First-principles data

PBE predicts that PdMn in Pm-3m (at 10 GPa) has a magnetic moment of 2.2 μB per atom. PBEsol gives Al2In3P5 in I-4m2 a volume of 23 Å³ per atom.